Relaxed structures from a DFT study of an O vacancy near the interface of orthorhombic Hf0.5Zr0.5O2(100) on amorphous Al2O3

They can include metastable forms and reference structures, such as a clean host or a free molecule. Learned potentials proposed many of the starting structures, and made any amorphous part.

A periodic cell (Al54Hf25O180Zr25), relaxed in HSE06:
284
Lattice="11.3069 0 0 0.0483 11.343 0 0 0 24.4208" pbc="T T T"
O 7.125 3.973 0.048
O 6.226 1.598 0.1
O 3.621 8.193 0.103
O 7.513 8.714 0.108
O 4.5 10.78 0.081
O 1.403 3.413 0.182
O 4.712 4.502 0.229
O 8.635 6.128 0.172
O 10.078 10.094 0.383
O 8.988 2.201 0.484
O 11.146 6.481 0.517
O 1.831 11.009 0.505
Zr 6.426 11.105 0.94
Zr 4.153 6.396 1.046
Zr 1.916 1.655 1.139
Zr 8.874 4.267 1.148
Zr 11.102 8.34 1.218
Hf 1.081 5.084 1.421
Hf 9.875 0.633 1.548
Hf 5.55 3.047 1.461
Hf 7.555 7.231 1.497
Hf 3.252 9.742 1.458
O 3.785 1.835 1.798
O 8.164 10.975 1.958
O 10.653 4.065 2.081
O 1.539 8.623 2.066
O 5.932 6.202 2.234
O 9.456 7.941 2.41
O 0.421 1.155 2.487
O 2.804 5.658 2.515
O 5.091 10.228 2.455
O 7.313 3.426 2.559
O 6.058 1.229 2.709
O 3.859 8.017 2.729
O 1.63 3.415 2.792
O 8.369 5.687 2.794
O 10.563 10.303 2.867
O 0.39 6.421 3.101
O 7.108 8.565 3.098
O 2.654 10.961 3.112
O 9.403 1.789 3.207
O 4.888 3.964 3.208
Zr 4.355 0.641 3.724
Zr 8.807 9.664 3.707
Zr 11.154 2.901 3.781
Zr 2.118 7.438 3.784
Zr 6.597 5.138 3.857
Hf 7.566 1.85 4.076
Hf 3.083 4.093 4.113
Hf 9.892 6.375 4.074
Hf 5.337 8.654 4.085
Hf 0.811 10.902 4.1
O 3.203 2.032 4.63
O 7.744 11.126 4.631
O 10.027 4.349 4.67
O 5.463 6.624 4.705
O 0.966 8.87 4.652
O 0.163 1.289 5.121
O 2.426 5.835 5.117
O 9.23 8.108 5.082
O 4.706 10.395 5.11
O 6.948 3.542 5.178
O 5.823 1.3 5.379
O 1.33 3.552 5.413
O 8.109 5.835 5.38
O 3.571 8.128 5.382
O 10.393 10.374 5.442
O 8.859 2.039 5.823
O 4.361 4.307 5.839
O 11.143 6.583 5.809
O 6.642 8.867 5.797
O 2.111 11.1 5.827
Zr 1.961 1.79 6.407
Zr 8.754 4.088 6.413
Zr 4.236 6.368 6.407
Zr 11.017 8.634 6.405
Zr 6.519 10.902 6.391
Hf 9.985 0.619 6.725
Hf 5.5 2.877 6.746
Hf 0.968 5.148 6.725
Hf 7.769 7.423 6.714
Hf 3.265 9.699 6.743
O 3.787 1.729 7.311
O 10.586 3.995 7.309
O 6.085 6.272 7.259
O 1.54 8.601 7.306
O 8.32 10.835 7.318
O 0.462 1.117 7.725
O 2.735 5.675 7.7
O 7.267 3.416 7.751
O 9.531 7.956 7.758
O 5.055 10.21 7.79
O 6.147 1.155 8.045
O 8.455 5.675 7.99
O 3.904 7.959 8.006
O 10.65 10.206 8.036
O 1.618 3.394 8.06
O 9.414 1.774 8.482
O 4.911 3.987 8.491
O 0.39 6.299 8.451
O 7.177 8.523 8.452
O 2.7 10.818 8.498
Zr 6.638 5.154 9.013
Zr 2.133 7.377 9.011
Zr 4.4 0.576 9.052
Zr 11.119 2.86 9.05
Zr 8.856 9.707 9.082
Hf 0.836 10.804 9.299
Hf 7.618 1.84 9.423
Hf 3.113 3.991 9.374
Hf 9.895 6.383 9.358
Hf 5.396 8.567 9.409
O 5.393 6.531 9.835
O 0.95 8.803 9.927
O 3.215 1.961 9.956
O 10.09 4.362 10.006
O 7.726 11.161 9.984
O 2.472 5.725 10.235
O 0.215 1.185 10.29
O 7.054 3.585 10.332
O 9.309 8.109 10.414
O 4.755 10.326 10.509
O 8.08 5.876 10.55
O 10.318 10.425 10.633
O 5.75 1.343 10.73
O 1.319 3.472 10.726
O 3.538 8.052 10.668
O 6.788 8.886 11.013
O 8.901 2.012 11.167
O 4.373 4.221 11.245
O 11.132 6.604 11.18
O 2.122 10.915 11.195
Zr 1.875 1.546 11.531
Zr 4.104 6.266 11.641
Zr 8.625 4.147 11.657
Zr 11.064 8.745 11.65
Zr 6.518 10.848 11.706
Hf 0.794 5.039 11.899
Hf 7.875 7.403 11.967
Hf 3.391 9.527 12.123
Hf 10.006 0.597 12.185
Hf 5.31 2.708 12.253
O 5.903 6.824 12.348
O 10.446 4.111 12.665
O 2.352 5.921 12.729
O 8.439 10.671 12.721
O 3.397 1.957 12.789
O 1.504 8.523 12.795
O 0.385 1.631 12.926
O 7.095 3.363 12.97
O 8.31 5.689 13.106
O 9.671 8.068 13.118
O 11.121 10.341 13.108
O 6.095 0.892 13.22
O 5.2 9.78 13.188
O 3.815 7.691 13.437
O 7.383 8.242 13.832
O 9.43 1.954 13.907
O 1.357 3.874 13.898
Al 5.627 7.78 13.9
O 2.865 10.421 13.909
Al 10.967 2.965 13.951
Al 2.107 7.149 14.052
Al 8.665 9.491 14.089
Al 2.859 2.883 14.211
O 4.394 3.765 14.166
Al 1.194 9.898 14.2
Al 7.924 2.709 14.365
O 0.306 6.357 14.47
Al 10.169 7.337 14.73
Al 6.394 0.308 14.847
Al 7.684 5.708 14.758
O 5.929 6.052 14.8
Al 4.208 9.925 15.014
Al 4.468 5.152 15.212
O 1.58 8.41 15.297
O 7.759 10.52 15.274
O 8.115 4.11 15.433
Al 0.959 4.949 15.406
O 2.753 5.802 15.358
O 10.037 9.032 15.382
O 7.006 1.787 15.494
O 5.264 8.5 15.501
O 2.24 2.12 15.571
O 10.812 3.838 15.6
O 0.761 10.959 15.636
O 8.912 6.591 15.731
O 5.049 11.309 15.803
Al 1.587 0.9 16.535
O 3.236 9.918 16.539
Al 10.992 9.953 16.581
Al 9.388 3.931 16.69
O 4.431 4.878 16.965
Al 6.108 8.121 17.011
Al 2.196 8.633 16.956
Al 8.178 10.278 16.975
Al 7.334 1.975 17.188
O 1.158 5.233 17.226
O 9.076 2.284 17.332
O 7.841 8.596 17.328
O 6.642 6.427 17.443
O 9.779 10.86 17.419
Al 2.912 5.66 17.48
Al 4.324 10.994 17.486
O 7.254 0.28 17.75
Al 8.558 6.858 17.663
O 2.781 0.654 17.837
O 0.415 1.284 17.827
O 3.09 7.38 17.773
O 0.711 9.188 17.82
O 6.439 3.205 17.889
Al 5.92 4.833 17.927
O 5.357 9.422 17.931
O 9.033 5.067 17.993
Al 10.034 1.113 18.344
O 10.324 7.166 18.253
Al 0.206 5.866 18.59
O 4.994 0.302 19.023
Al 1.659 1.088 19.189
O 3.102 5.348 19.306
Al 11.341 8.336 19.299
Al 6.778 0.155 19.439
O 1.216 7.016 19.477
Al 5.025 9.212 19.62
O 5.819 4.902 19.695
O 7.983 6.787 19.726
O 10.225 2.214 19.794
O 1.703 2.838 19.773
O 10.877 4.783 19.813
Al 3.06 7.242 19.756
O 8.951 0.241 19.876
O 5.008 7.471 19.859
O 3.247 9.203 19.851
Al 9.054 5.145 19.975
O 9.834 8.913 20.148
O 0.621 11.261 20.115
O 4.429 2.769 20.34
O 8.102 3.735 20.333
Al 3.085 3.885 20.255
Al 6.307 6.424 20.343
Al 4.124 0.999 20.405
O 6.901 1.622 20.36
Al 0.119 3.25 20.438
O 6.44 10.045 20.351
Al 6.255 3.326 20.49
Al 8.645 2.026 20.63
Al 2.083 10.258 20.733
Al 10.299 10.592 20.679
O 0.817 8.972 20.957
Al 8.902 7.701 21.145
O 9.323 6.009 21.585
O 3.032 7.199 21.801
O 4.922 0.305 21.908
O 2.529 4.322 21.941
O 7.742 8.702 22.038
O 0.234 2.803 22.146
O 6.401 6.257 22.084
Al 6.274 10.347 22.095
O 6.226 3.508 22.297
O 8.759 2.081 22.406
O 0.473 6.382 22.446
Al 0.269 8.138 22.403
O 2.772 10.135 22.405
O 10.269 10.579 22.422
O 5.286 8.912 22.53
Al 2.131 5.929 22.647
Al 3.585 8.579 22.797
Al 1.807 3.017 22.932
O 9.871 8.006 22.913
Al 3.633 0.161 23.129
Al 6.579 7.798 23.101
Al 10.066 6.026 23.303
O 2.733 1.626 23.385
Al 7.309 2.502 23.397
Al 10.198 2.495 23.427
Al 6.059 4.983 23.406
Al 8.83 9.591 23.398
O 7.404 10.885 23.366
O 10.049 4.249 23.793
O 0.817 8.966 23.823
Al 0.238 10.697 23.818
O 11.147 1.111 24.235
O 5.929 6.704 24.337
O 2.431 5.844 24.373

A periodic cell (Al108Hf50O361Zr50, charge +2), relaxed in HSE06:
569
Lattice="11.3553 11.343 0 -11.2586 11.343 0 0 0 24.4208" pbc="T T T"
O -4.08 15.303 0.027
O 3.61 8.142 0.12
O -7.664 8.187 0.101
O -6.566 10.589 0.083
O 4.49 10.724 0.056
O 6.257 12.979 0.097
O 7.185 15.328 0.062
O 1.552 3.166 0.164
O -2.671 6.104 0.157
O -3.749 8.732 0.162
O -4.971 12.879 0.213
O 1.455 14.823 0.181
O 4.775 15.869 0.228
O -2.573 17.409 0.238
O 9.863 10.016 0.343
O -8.877 11.34 0.268
O -6.556 15.73 0.291
O -1.12 10.124 0.428
O 1.932 11.066 0.427
O -2.297 13.509 0.447
O -0.13 6.287 0.543
O 9.041 13.539 0.459
O -0.059 17.922 0.497
Zr -4.776 11.031 0.98
Zr 6.32 11.182 1.007
Zr 4.231 17.749 1.047
Zr -2.403 4.264 1.129
Zr 4.145 6.343 1.052
Zr -0.22 8.205 1.067
Zr 1.982 13.081 1.132
Zr -2.359 15.583 1.201
Zr -0.16 19.762 1.247
Hf 1.131 4.952 1.417
Zr -9.242 12.942 1.415
Hf 1.144 16.485 1.414
Hf -3.712 7.229 1.522
Hf 3.221 9.702 1.46
Hf -7.92 9.769 1.461
Hf 9.854 11.954 1.533
Hf -5.651 14.363 1.534
Hf 5.604 14.428 1.469
Hf -3.673 18.527 1.528
Hf -1.321 11.964 1.573
O 3.851 13.185 1.788
O 8.104 10.961 1.943
O -7.352 13.199 1.91
O -0.612 3.922 2.012
O 1.49 8.577 2.016
O -3.059 10.95 2.013
O 1.616 20.123 2.013
O -0.577 15.49 2.125
O -5.343 6.213 2.237
O 5.954 6.18 2.209
O -1.777 7.94 2.415
O -1.818 19.277 2.386
O 0.367 1.082 2.463
O 2.821 5.579 2.516
O -6.181 10.239 2.533
O 5.051 10.228 2.463
O 0.516 12.525 2.479
O 2.862 17.042 2.506
O -3.902 14.774 2.587
O 7.377 14.772 2.559
O -7.42 8.042 2.722
O 3.836 7.985 2.732
O 6.083 12.587 2.724
O 1.649 3.334 2.833
O -2.889 5.677 2.78
O -5.118 12.551 2.787
O 1.704 14.791 2.778
O -2.882 17.023 2.834
O -0.717 21.596 2.809
O -0.744 10.397 2.939
O -8.666 11.114 2.998
O 0.421 6.295 3.109
O -4.162 8.564 3.107
O 7.089 8.564 3.07
O 2.644 10.928 3.109
O 0.454 17.865 3.068
O 9.428 13.093 3.192
O -1.819 13.19 3.189
O 4.944 15.339 3.206
O -6.326 15.309 3.263
Zr -2.458 9.68 3.741
Zr 8.777 9.651 3.707
Zr 4.375 11.979 3.748
Zr -0.191 2.882 3.799
Zr 2.081 7.415 3.768
Zr -6.828 12.003 3.779
Zr -0.07 14.263 3.794
Zr 2.197 18.808 3.769
Zr -4.679 5.147 3.86
Zr -4.654 16.484 3.895
Hf 3.11 4.09 4.149
Hf -1.384 6.386 4.078
Hf 5.317 8.648 4.09
Hf -5.932 8.653 4.113
Hf -10.501 10.883 4.079
Hf 0.829 10.907 4.127
Hf -3.634 13.198 4.117
Hf 7.601 13.198 4.089
Hf 3.144 15.459 4.118
Hf -1.34 17.713 4.081
O -1.287 4.341 4.638
O 0.967 8.855 4.641
O 7.739 11.129 4.623
O 3.246 13.387 4.621
O 1.03 20.224 4.63
O -5.829 6.624 4.704
O 5.473 6.632 4.703
O -3.509 11.137 4.676
O -8.015 13.385 4.66
O -1.197 15.707 4.695
O 0.175 1.274 5.093
O 2.443 5.837 5.126
O -2.057 8.108 5.099
O -6.587 10.396 5.135
O 4.707 10.397 5.115
O 0.224 12.646 5.128
O 2.48 17.206 5.096
O -2.022 19.45 5.062
O -4.287 14.891 5.204
O 6.991 14.894 5.178
O 1.336 3.546 5.417
O -3.18 5.84 5.37
O -7.72 8.139 5.372
O 3.576 8.133 5.385
O -5.404 12.644 5.412
O 5.868 12.647 5.383
O 1.394 14.913 5.412
O -3.132 17.182 5.399
O -0.862 21.719 5.409
O -0.881 10.368 5.487
O -0.146 6.577 5.803
O -4.643 8.873 5.803
O 6.651 8.871 5.778
O -9.179 11.095 5.776
O 2.131 11.113 5.837
O -2.364 13.398 5.844
O 8.925 13.393 5.798
O 4.401 15.657 5.841
O -0.102 17.942 5.803
O -6.881 15.663 5.855
Zr -2.552 4.095 6.416
Zr 4.235 6.383 6.42
Zr -0.281 8.627 6.429
Zr -4.768 10.906 6.424
Zr 6.515 10.905 6.395
Zr -9.285 13.126 6.402
Zr 2.01 13.149 6.421
Zr -2.493 15.445 6.44
Zr 4.29 17.72 6.409
Zr -0.242 19.985 6.4
Hf 0.984 5.144 6.73
Hf -3.52 7.425 6.722
Hf -8.032 9.708 6.743
Hf 10.033 11.962 6.714
Hf 1.018 16.503 6.73
Hf -3.493 18.772 6.72
Hf 3.272 9.703 6.753
Hf -1.26 11.963 6.751
Hf -5.746 14.227 6.768
Hf 5.545 14.229 6.752
O -5.214 6.279 7.249
O -0.717 4.003 7.29
O 6.088 6.278 7.263
O 1.549 8.61 7.309
O -2.975 10.848 7.346
O 8.321 10.844 7.305
O -7.461 13.073 7.308
O 3.835 13.083 7.315
O -0.662 15.359 7.327
O 1.589 19.958 7.291
O 0.462 1.116 7.699
O 2.748 5.675 7.713
O 0.521 12.468 7.734
O 7.318 14.767 7.739
O 2.782 17.035 7.689
O -1.727 19.308 7.746
O -1.767 7.961 7.77
O -6.243 10.213 7.803
O 5.06 10.217 7.795
O -3.978 14.765 7.78
O -2.845 5.683 7.983
O -7.4 7.97 7.996
O 3.906 7.967 8.012
O 6.194 12.508 8.043
O -2.807 17.029 8.004
O -0.612 21.555 8.016
O 1.618 3.397 8.053
O -0.653 10.211 8.066
O -5.103 12.504 8.059
O 1.672 14.748 8.063
O 0.396 6.312 8.444
O 7.174 8.538 8.446
O 0.437 17.657 8.449
O -4.124 8.531 8.451
O -8.61 10.833 8.475
O 2.705 10.822 8.507
O -1.837 13.13 8.5
O 9.462 13.126 8.46
O -6.343 15.336 8.497
O 4.959 15.341 8.489
Zr -0.19 2.869 9.039
Zr -4.666 5.169 9.01
Zr 2.13 7.392 9.021
Zr -4.626 16.508 9.028
Zr 2.183 18.729 9.004
Zr -2.449 9.718 9.107
Zr 8.851 9.718 9.078
Zr -6.857 11.928 9.053
Zr 4.448 11.932 9.061
Zr -0.134 14.216 9.064
Hf -10.473 10.808 9.281
Hf 0.845 10.814 9.315
Hf 3.108 4.012 9.37
Hf -1.405 6.397 9.361
Hf -5.906 8.576 9.409
Hf 5.395 8.586 9.417
Hf -3.635 13.196 9.441
Hf 7.67 13.195 9.414
Hf 3.167 15.337 9.383
Hf -1.362 17.732 9.363
O -5.92 6.54 9.824
O 5.393 6.549 9.836
O 0.947 8.814 9.935
O -8.042 13.319 9.936
O 0.992 20.153 9.914
O -1.218 4.373 9.985
O -3.57 11.179 10.005
O 7.723 11.174 9.976
O 3.258 13.311 9.967
O -1.175 15.713 10.016
O 2.46 5.742 10.24
O 2.521 17.077 10.226
O 0.219 1.192 10.263
O 0.26 12.54 10.292
O 7.115 14.945 10.307
O -1.996 8.121 10.42
O -4.242 14.932 10.37
O -1.955 19.461 10.406
O -3.228 5.899 10.542
O -6.556 10.331 10.511
O 4.753 10.344 10.515
O 10.313 10.437 10.616
O -3.185 17.226 10.559
O 1.32 3.483 10.71
O -7.777 8.064 10.656
O 3.539 8.073 10.675
O -0.997 10.44 10.659
O -5.513 12.684 10.721
O 5.8 12.704 10.729
O 1.361 14.827 10.732
O -4.508 8.906 11.008
O 6.794 8.908 11.009
O 8.956 13.369 11.148
O -0.178 6.619 11.177
O -9.188 10.918 11.179
O 2.115 10.93 11.203
O -2.369 13.37 11.189
O -6.891 15.596 11.224
O 4.419 15.573 11.243
O -0.133 17.958 11.181
Zr -9.381 12.895 11.505
Zr 1.902 12.902 11.542
Zr -2.684 4.164 11.641
Zr 4.105 6.291 11.642
Zr 4.144 17.621 11.631
Zr -0.202 20.1 11.636
Zr -0.248 8.758 11.663
Zr -4.797 10.861 11.711
Zr 6.516 10.868 11.705
Zr -2.64 15.505 11.672
Hf 0.804 5.055 11.885
Hf 0.831 16.391 11.906
Hf -3.431 7.419 11.968
Hf -3.386 18.765 11.967
Hf -7.918 9.536 12.112
Hf 3.382 9.547 12.135
Hf -1.278 11.938 12.208
Hf 10.054 11.958 12.168
Hf -5.926 14.086 12.201
O -5.412 6.856 12.327
O 5.9 6.862 12.349
Hf 5.337 14.055 12.262
O -0.866 4.128 12.638
O 2.355 5.957 12.721
O 8.434 10.701 12.72
O -7.843 13.332 12.732
O -0.826 15.467 12.674
O 2.395 17.268 12.726
O 1.505 8.548 12.792
O -2.889 10.678 12.763
O 3.423 13.304 12.797
O 1.537 19.874 12.796
O 0.385 1.653 12.893
O 0.402 12.983 12.935
O 7.136 14.71 12.941
O -4.175 14.748 12.99
O -3.008 5.702 13.092
O -1.65 8.083 13.119
O -0.193 10.355 13.123
O -2.945 17.055 13.113
O -1.589 19.438 13.115
O -0.146 21.699 13.089
O -6.11 9.795 13.181
O 5.198 9.79 13.193
O 6.119 12.246 13.223
O -5.144 12.271 13.216
O -7.509 7.707 13.411
O 3.813 7.714 13.457
O 1.347 3.931 13.844
O 7.386 8.272 13.832
O -1.871 1.972 13.892
Al -0.331 2.984 13.921
Al -5.701 7.793 13.881
Al 5.624 7.84 13.895
O -3.935 8.233 13.864
O -8.455 10.429 13.905
O 2.854 10.447 13.924
O -1.865 13.319 13.939
O 1.384 15.229 13.898
Al 2.094 7.184 14.039
Al -0.318 14.315 13.956
Al 2.147 18.501 14.048
Al 2.853 2.936 14.124
Al -2.673 9.501 14.135
Al 8.658 9.523 14.085
O -6.878 15.16 14.112
Al 1.18 9.925 14.221
Al 2.887 14.234 14.215
O 4.432 15.1 14.163
Al 1.227 21.237 14.175
Al 7.97 14.066 14.333
Al -3.379 14.068 14.385
O 0.306 6.39 14.457
O 0.347 17.716 14.464
Al -3.641 5.739 14.737
Al -1.141 7.356 14.722
Al -1.091 18.708 14.717
O -5.399 6.061 14.764
O 5.921 6.09 14.787
Al -4.88 11.663 14.837
Al -3.589 17.076 14.75
Al 6.417 11.676 14.855
Al -7.127 9.926 15.015
Al 4.188 9.954 15.037
Al 4.445 5.205 15.144
Al 4.512 16.496 15.193
O 1.577 8.434 15.288
O -3.581 10.539 15.326
O 7.751 10.553 15.28
O 2.798 17.148 15.348
O 1.621 19.769 15.301
O -3.218 4.132 15.396
Al 0.953 4.978 15.382
O 2.735 5.828 15.355
O -1.292 9.039 15.386
O -9.1 13.472 15.413
Al 0.986 16.301 15.399
O -1.238 20.405 15.386
O -6.103 8.487 15.483
O 5.28 8.553 15.513
O -4.315 13.158 15.528
O 7.057 13.156 15.475
O -3.207 15.472 15.474
O -0.496 3.876 15.562
O -10.563 10.964 15.605
O 2.249 13.484 15.572
O -0.476 15.194 15.601
O -2.373 6.568 15.729
O 0.721 10.968 15.665
O -2.352 17.96 15.713
O -6.269 11.296 15.781
O 5.022 11.349 15.816
Al -9.55 12.201 16.406
Al 1.57 12.282 16.54
Al -1.93 4.007 16.62
O 3.232 9.925 16.565
O -8.14 9.998 16.557
Al -0.383 9.978 16.605
Al -0.277 21.322 16.572
Al -1.889 15.258 16.689
O 4.441 4.898 16.894
O 4.478 16.221 16.946
Al -5.199 8.096 16.966
Al 6.132 8.21 17.017
Al 2.162 8.656 16.951
Al 8.17 10.347 16.982
Al 2.213 20.011 16.97
Al -3.224 10.293 17.054
O 1.155 5.226 17.217
Al -3.963 13.295 17.213
Al 7.402 13.361 17.159
O 1.201 16.594 17.208
O -2.185 2.334 17.252
O -3.461 8.577 17.312
Al 2.909 5.689 17.429
O -4.66 6.411 17.364
O 7.869 8.663 17.369
O -1.608 10.881 17.446
O 9.79 10.928 17.446
O -2.247 13.629 17.368
Al 2.956 17.019 17.423
O -4.582 17.848 17.385
Al -6.96 10.989 17.472
Al 4.268 11.057 17.498
Al -2.767 6.842 17.64
O -8.259 12.258 17.645
Al -2.663 18.222 17.596
O 7.284 11.685 17.741
O 3.113 18.736 17.724
O 0.566 1.264 17.768
O 3.065 7.402 17.761
O 0.648 9.145 17.802
O -4.15 11.639 17.836
O 2.749 12.008 17.836
O 0.392 12.69 17.814
Al -5.315 16.271 17.785
O 0.728 20.597 17.841
O -5.921 9.391 17.865
O 6.52 14.576 17.889
Al 5.974 16.192 17.896
O -2.317 5.05 17.984
O 5.378 9.487 17.977
O -4.889 14.527 17.993
O -2.292 16.404 17.967
Al -1.132 1.21 18.132
O -0.92 18.53 18.16
O -1.01 7.082 18.342
Al -1.259 12.457 18.41
Al 0.217 5.793 18.627
Al 0.277 17.265 18.566
O 4.993 11.746 19.004
Al -9.322 12.623 18.975
O -6.539 11.286 19.182
Al 1.63 12.469 19.177
O 3.125 5.383 19.255
Al 0.031 8.303 19.304
O 3.133 16.742 19.267
Al 0.032 19.735 19.308
Al 6.738 11.535 19.431
O 1.202 6.968 19.498
Al -4.827 11.493 19.479
O -5.462 16.311 19.528
O 1.238 18.428 19.488
O -3.4 6.789 19.647
Al 4.962 9.211 19.64
Al -6.347 9.372 19.572
O 1.746 2.913 19.683
Al 3.034 7.246 19.74
O 1.715 14.243 19.724
O 5.884 16.302 19.664
Al 3.122 18.614 19.689
O -1.124 1.91 19.785
O -0.453 4.603 19.767
O -6.314 7.567 19.836
O -8.138 9.14 19.762
O 3.192 9.196 19.826
O -1.083 13.651 19.799
O -0.398 16.174 19.757
O -3.267 18.011 19.774
Al -2.238 5.111 19.938
O 5.007 7.48 19.872
O -2.256 11.639 19.93
Al -4.981 14.633 19.872
Al -2.227 16.403 19.919
O 0.53 11.19 19.988
O 8.503 11.416 20.024
O -1.487 8.935 20.101
O -1.56 19.994 20.144
Al 3.08 3.959 20.229
Al 3.077 15.29 20.226
O -3.162 3.681 20.328
Al 6.292 6.4 20.309
Al -5.067 6.491 20.33
O -9.595 11.641 20.315
O -4.466 12.956 20.33
O -3.252 15.029 20.25
Al 0.103 3.046 20.384
O -4.814 10.019 20.416
O 6.765 13.029 20.384
O -6.774 14.249 20.376
O 4.461 14.248 20.361
Al 0.152 14.65 20.42
O 6.254 10.138 20.469
O 2.744 11.924 20.502
Al 4.39 12.504 20.485
Al 6.302 14.765 20.495
Al -2.661 13.334 20.636
Al 8.585 13.256 20.625
Al 2.03 10.256 20.72
Al -1.014 10.589 20.676
Al -9.171 10.086 20.796
Al -2.495 7.716 20.893
Al 8.912 10.003 20.885
O 0.794 8.936 20.954
O 0.737 20.434 20.951
Al -2.352 18.751 21.232
O -1.919 6.143 21.5
O -1.925 17.106 21.647
O 3.018 7.175 21.795
O 3.135 18.557 21.799
O 2.503 4.335 21.908
O 7.788 8.7 21.866
Al -6.421 13.388 21.888
O 2.554 15.712 21.919
O -4.819 17.481 22.039
O 0.275 2.692 22.118
O -4.851 6.271 22.059
O -3.36 8.64 22.1
O 4.876 11.774 22.052
O 0.287 14.179 22.124
Al -4.923 10.347 22.166
Al 6.002 10.425 22.228
O -6.12 11.693 22.2
O -8.311 10.06 22.346
O 9.751 10.46 22.323
O 6.295 14.909 22.3
Al 0.256 8.173 22.442
O 2.768 10.113 22.379
O -0.94 10.478 22.431
O 8.761 13.364 22.393
O -2.482 13.455 22.392
O 0.555 17.766 22.438
Al 0.282 19.5 22.384
O 0.46 6.409 22.454
O 5.232 8.841 22.512
O -5.218 14.549 22.474
Al 2.104 5.919 22.638
O -5.854 8.868 22.554
Al 2.214 17.316 22.64
Al -7.542 8.526 22.792
Al 3.511 8.55 22.82
O -8.01 13.156 22.782
Al 1.886 2.939 22.866
Al 1.844 14.423 22.926
O -1.431 19.224 22.883
Al 6.473 7.684 23.041
Al -4.584 7.768 23.121
Al 3.517 11.504 23.215
Al -1.222 6.028 23.297
Al -7.621 11.419 23.295
Al -1.125 2.456 23.381
O -1.288 7.982 23.366
O -3.734 10.878 23.4
O 2.754 13.045 23.419
Al -1.021 13.84 23.408
Al 7.344 13.877 23.397
Al -5.256 16.204 23.442
Al 6.136 16.361 23.414
Al -1.15 17.318 23.352
Al 8.616 9.469 23.481
Al -2.368 9.561 23.465
O 7.229 10.757 23.452
Al -0.249 22.002 23.515
Al -3.806 13.732 23.576
O -1.271 4.216 23.706
O 0.733 20.549 23.728
O 0.969 8.976 23.813
Al 0.321 10.698 23.84
O -1.122 15.566 23.878
O -0.276 0.947 24.122
O 5.806 6.561 24.239
O -0.084 12.469 24.231
O -5.329 6.702 24.332
O 2.434 5.743 24.357
O 7.446 8.47 24.396
O 2.506 17.214 24.366
